First-principles data

Formula & Symmetry & System & Theory & Remark & Electron work function [eV] \\
\hline
Ga$_2$Pd$_7$Sc & I4/mmm & (100) slab, 8.0 Å slab & DFT (r2SCAN) & - & 4.45 \\
B$_2$CoFe$_2$ & P4/mbm & (101) slab, 6.3 Å slab & DFT (r2SCAN) & doubtful & 4.39 \\
manganese aluminum germanide & Pnma & (100) slab, 6.2 Å slab & vdW-DF-C09 & doubtful: a missing or small moment may come from starting with too little spin, or none & 4.06 \\
Co3Ag & P-6m2 & (11-20) surface, 5.2 Å film & hybrid DFT (HSE06) & - & 4.31 \\
CuPd$_8$ & I4/mmm & (110) slab, 11.5 Å slab & DFT-PBEsol & - & 5.22 \\
GaPd$_2$Sr$_2$ & Fdd2 & (100) slab, 5.1 Å slab & hybrid DFT (HSE06) & - & 2.77 \\
HfMn$_2$Nb & Fm$\bar{3}$m & (110) slab, 8.7 Å slab & DFT (LDA) & - & 4.63 \\
LaNiCu2 & R3m & (11-20) surface, 6.2 Å film & DFT (r2SCAN) & - & 3.42 \\
PdRh$_3$ & P4/mmm & (110) slab, 3.8 Å slab & GAM & - & 4.87 \\
MnTiVW & F$\bar{4}$3m & (110) slab, 10.6 Å slab & DFT-PBEsol & - & 4.63 \\
AuPd$_2$Zn & Fm$\bar{3}$m & (110) slab, 8.8 Å slab & DFT-PBEsol & - & 5.10 \\
AuBaSn & P6$_3$/mmc & (11$\bar{2}$0) slab, 7.0 Å slab & DFT-PBEsol & - & 3.46 \\
Mo$_4$Rh$_5$Zn & P4/mmm & (110) slab, 5.8 Å slab & hybrid DFT (HSE06) & - & 4.53 \\
AlHf$_5$Pb$_2$ & I4/mcm & (101) slab, 4.9 Å slab & hybrid DFT (HSE06) & - & 4.25 \\
Si$_2$V$_3$ & P4/mbm & (100) slab, 9.5 Å slab & DFT-PBEsol & - & 4.55 \\
Al$_3$Cu$_7$ & C2/m & (110) slab, 10.7 Å slab & DFT-PBEsol & - & 4.57 \\
Ca$_3$LaMg$_4$ & P4/mmm & (110) slab, 5.5 Å slab & r²SCAN+SOC & - & 3.04 \\
Np2NSb & R-3m & (11-20) surface, 10.0 Å film & DFT (LDA) & - & 3.29 \\
BaCaGe$_2$Ni$_4$ & P$\bar{6}$m2 & (11$\bar{2}$0) slab, 8.1 Å slab & DFT (r2SCAN) & - & 3.25 \\
MgScAu2 & Fm-3m & (110) surface, 14.0 Å film & r²SCAN+SOC & - & 3.84 \\
Ti5Ni7 & P-3m1 & (10-10) surface, 12.4 Å film & DFT-PBEsol & - & 4.22 \\
CN$_4$Nb$_4$Ta & I4mm & (110) slab, 6.6 Å slab & HSEsol & doubtful: the k-mesh, or the interpolation on it, may be too coarse & 2.86 \\
Al$_5$Ni$_3$PtRu & P4mm & (110) slab, 8.4 Å slab & vdW-DF2 & - & 4.98 \\
Ba$_4$LaO$_5$ & I4 & (100) slab, 8.5 Å slab & hybrid DFT (HSE06) & - & 2.43 \\
ordered W$_{0.6}$Mo$_{0.4}$ & Fmmm & (010) slab, 8.9 Å slab & optB88-vdW & - & 4.94 \\
CuGeP$_3$Si & Cm & (010) slab, 7.5 Å slab & DFT-PBEsol & - & 5.15 \\
RuSiTa & P2$_1$/m & (010) slab, 5.6 Å slab & DFT (r2SCAN) & - & 4.60 \\
Cu$_2$V & P6/mmm & (10$\bar{1}$0) slab, 14.3 Å slab & DFT-PBEsol & - & 5.15 \\
Al$_3$CuRu$_2$ & Cmmm & (010) slab, 6.2 Å slab & hybrid DFT (HSE06) & doubtful & 4.74 \\
Al$_3$RhRu$_2$ & P$\bar{3}$m1 & (10$\bar{1}$0) slab, 7.3 Å slab & mBEEF & - & 4.53 \\
BaBi$_3$ & Pm$\bar{3}$m & (311) slab, 7.6 Å slab & r²SCAN+SOC & - & 3.33 \\
Hf2AgCu & P4mm & (110) surface, 7.0 Å film & hybrid DFT (HSE06) & - & 4.21 \\